{"compound": "HfZrO4", "space_group": "Pc", "system": "interstitial H next to interstitial O, polar orthorhombic phase, Hf and Zr in alternate (001) planes, charge 0, spin 1/2, about C1 symmetry, nucleus: Zr with 8 O at 2.08 to 2.25 Å, 2.23 Å from the atom with the most spin", "method": "DD-PBE0 on HSE06 geometries", "remark": "this charge is never the stable one; the isotropic part lacks core polarization", "anisotropic component (A∥ − A_iso)/2 of the ⁹¹Zr hyperfine tensor [MHz]": 0.79}